DFT results

compound & case & theory & remark & quadrupole coupling constant C_Q of ¹¹⁵In [MHz] \\
\hline
melt-quenched amorphous InGaZnO4 (quench rate 270 K/ps) & In atom (bonded to 5 O at 2.03 to 2.29 Å), pristine structure from quench run 3 & LAK on r2SCAN geometries & such values missed their lab check, which had only other elements; a learned potential made the glass & -226 \\